{"formula": "gas-phase dissociation BMe2(OSiH3) → BMe2 + SiH3O", "xc": "r2SCAN-D4//ωB97X-D3(BJ)", "remark": "not checked against measurements", "bond dissociation energy (BDE) at 0 K [eV]": 6.08}
{"formula": "gas-phase dissociation Ir(MeCp)(chd) → Ir(MeCp) + chd", "case": "chd: 1,3-cyclohexadiene", "xc": "B2GP-PLYP-D3(BJ)//ωB97X-D3(BJ)", "remark": "not checked against measurements", "bond dissociation energy (BDE) at 0 K [eV]": 5.26}
{"formula": "gas-phase dissociation CF2=CFCH=CH2 → C2F3 + C2H3", "case": "parent molecule: 1,1,2-trifluoro-1,3-butadiene", "xc": "CCSD(T)//ωB97X-D3(BJ)", "remark": "not checked against measurements", "bond dissociation energy (BDE) at 0 K [eV]": 5.33}
{"formula": "Sc + I dissociation channel of the isolated ScI molecule", "xc": "r2SCAN-D4//ωB97X-D3(BJ)", "remark": "not checked against measurements; includes a large, rough spin-orbit shift; a ground state's spin is unsure", "bond dissociation energy (BDE) at 0 K [eV]": 3.55}
{"formula": "the gas-phase dissociation BS → B + S", "xc": "r2SCAN-D4//ωB97X-D3(BJ)", "remark": "not checked against measurements", "bond dissociation energy (BDE) at 0 K [eV]": 6.11}
{"formula": "the gas-phase dissociation HfCp(NMe2)3 → HfCp(NMe2)2 + NMe2", "xc": "B2GP-PLYP-D3(BJ)//ωB97X-D3(BJ)", "remark": "not checked against measurements", "bond dissociation energy (BDE) at 0 K [eV]": 4.00}
{"formula": "gas-phase dissociation iPrNH2 → NHiPr + H", "case": "parent molecule: isopropylamine", "xc": "CCSD(T)//ωB97X-D3(BJ)", "remark": "not checked against measurements", "bond dissociation energy (BDE) at 0 K [eV]": 4.26}
{"formula": "gas-phase dissociation AlCpH → AlH + Cp", "xc": "PBE0-D3(BJ)//ωB97X-D3(BJ)", "remark": "not checked against measurements", "bond dissociation energy (BDE) at 0 K [eV]": 2.29}
{"formula": "gas-phase dissociation InPhCl2 → InCl2 + Ph", "xc": "ωB97M-V//ωB97X-D3(BJ)", "remark": "not checked against measurements", "bond dissociation energy (BDE) at 0 K [eV]": 3.14}
{"formula": "gas-phase dissociation Se(iPr)Cl → Se(iPr) + Cl", "xc": "r2SCAN-D4//ωB97X-D3(BJ)", "remark": "not checked against measurements", "bond dissociation energy (BDE) at 0 K [eV]": 2.73}
{"formula": "the gas-phase dissociation H2NO → NH2 + O", "xc": "ωB97M-V//ωB97X-D3(BJ)", "remark": "not checked against measurements", "bond dissociation energy (BDE) at 0 K [eV]": 3.92}
{"formula": "the gas-phase dissociation GaMe(OMe) → Ga(OMe) + CH3", "xc": "PBE0-D3(BJ)//ωB97X-D3(BJ)", "remark": "not checked against measurements", "bond dissociation energy (BDE) at 0 K [eV]": 0.94}